First-principles data

We ran r2SCAN+rVV10//rev-vdW-DF2 on the reaction RhF6(g) + 3 chd(g) → Rh(s) + 3 C6H6(g) + 6 HF(g) (chd: 1,3-cyclohexadiene) (remark: this method missed its lab check, putting depositions too far uphill) and found that its reaction energy from total electronic energies is -7.69 eV, its Gibbs reaction energy at 200 °C, all gases at 1 bar each is -11.10 eV, its Gibbs reaction energy at 300 °C, all gases at 1 bar each is -11.76 eV and its Gibbs reaction energy at 400 °C, all gases at 1 bar each is -12.43 eV.
When the reaction 1/2 [CoCl2]2(g) + 6 SiH3Cl(g) → CoSi2(s) + 4 SiCl2(g) + 9 H2(g) is calculated with r2SCAN+rVV10//rev-vdW-DF2 (remark: this method missed its lab check, putting depositions too far uphill), the reaction energy from total electronic energies is 3.26 eV, the Gibbs reaction energy at 200 °C, all gases at 1 bar each is -0.72 eV, the Gibbs reaction energy at 300 °C, all gases at 1 bar each is -1.45 eV and the Gibbs reaction energy at 400 °C, all gases at 1 bar each is -2.19 eV.